Within transition-state theory on PBEsol, an isolated Sn atom adsorbed at the B-type ledge of Ru(0001) (triangular microfacet geometry) (remark: the same calculation in r2SCAN+rVV10 missed its lab check on barriers) is found to have a rate per path of descending the step by a hop (25 °C) of 230 s⁻¹, a rate per path of descending the step by a hop (100 °C) of 20000 s⁻¹, a rate per path of descending the step by a hop (250 °C) of 3.2e+06 s⁻¹ and a rate per path of descending the step by a hop (400 °C) of 5.2e+07 s⁻¹.

Within transition-state theory on r2SCAN+rVV10, a single Mg adatom at a close-packed step of Al(100) (remark: this method missed its lab check on barriers) is found to have a rate per path of descending the step by a hop (25 °C) of 450 s⁻¹, a rate per path of descending the step by a hop (100 °C) of 52000 s⁻¹, a rate per path of descending the step by a hop (250 °C) of 1.2e+07 s⁻¹ and a rate per path of descending the step by a hop (400 °C) of 2.4e+08 s⁻¹.

Within transition-state theory on r2SCAN+rVV10, an isolated Mg atom adsorbed at the B-type ledge of Ir(111) (triangular microfacet geometry) (remark: this method missed its lab check on barriers; the program warned about an electronic state) is found to have a rate per path of descending the step by a hop (25 °C) of 310000 s⁻¹, a rate per path of descending the step by a hop (100 °C) of 8e+06 s⁻¹, a rate per path of descending the step by a hop (250 °C) of 3.3e+08 s⁻¹ and a rate per path of descending the step by a hop (400 °C) of 2.6e+09 s⁻¹.

a Co monomer at a close-packed step on Ag(100) was studied in transition-state theory on PBEsol with r2SCAN+rVV10's prefactor (remark: the same calculation in r2SCAN+rVV10 missed its lab check on barriers), where its rate per path of descending the step by a hop (25 °C) equals 1.4e-05 s⁻¹, its rate per path of descending the step by a hop (100 °C) equals 0.044 s⁻¹, its rate per path of descending the step by a hop (250 °C) equals 440 s⁻¹ and its rate per path of descending the step by a hop (400 °C) equals 72000 s⁻¹.

Within transition-state theory on PBEsol with r2SCAN+rVV10's prefactor, a single Cu adatom at an A step (with a square microfacet) of Zn(0001) (remark: the same calculation in r2SCAN+rVV10 missed its lab check on barriers; the adatom is metastable, as it's lower once it enters or rearranges the surface; only a scale, as the barrier is under 3 kT) is found to have a rate per path of descending the step by a hop (25 °C) of 8.4e+11 s⁻¹, a rate per path of descending the step by a hop (100 °C) of 9.9e+11 s⁻¹, a rate per path of descending the step by a hop (250 °C) of 1.2e+12 s⁻¹ and a rate per path of descending the step by a hop (400 °C) of 1.3e+12 s⁻¹.

a Pd monomer at a close-packed step on Au(100) was studied in transition-state theory on r2SCAN+rVV10 (remark: this method missed its lab check on barriers), where its rate per path of descending the step by a hop (25 °C) equals 4.6e-08 s⁻¹, its rate per path of descending the step by a hop (100 °C) equals 0.00045 s⁻¹, its rate per path of descending the step by a hop (250 °C) equals 16 s⁻¹ and its rate per path of descending the step by a hop (400 °C) equals 5200 s⁻¹.

Within transition-state theory on RPBE with r2SCAN+rVV10's prefactor, an isolated Sn adatom at the A step of stepped Os(0001) (square microfacet) (remark: the same calculation in r2SCAN+rVV10 missed its lab check on barriers; only a scale, as the barrier is under 3 kT) is found to have a rate per path of descending the step by a hop (25 °C) of 3.8e+11 s⁻¹, a rate per path of descending the step by a hop (100 °C) of 4.7e+11 s⁻¹, a rate per path of descending the step by a hop (250 °C) of 5.9e+11 s⁻¹ and a rate per path of descending the step by a hop (400 °C) of 6.8e+11 s⁻¹.

Within transition-state theory on PBEsol, an isolated In atom adsorbed at the B-type ledge of Rh(111) (triangular microfacet geometry) (remark: the same calculation in r2SCAN+rVV10 missed its lab check on barriers) is found to have a rate per path of descending the step by a hop (25 °C) of 670000 s⁻¹, a rate per path of descending the step by a hop (100 °C) of 1.2e+07 s⁻¹, a rate per path of descending the step by a hop (250 °C) of 3.2e+08 s⁻¹ and a rate per path of descending the step by a hop (400 °C) of 2e+09 s⁻¹.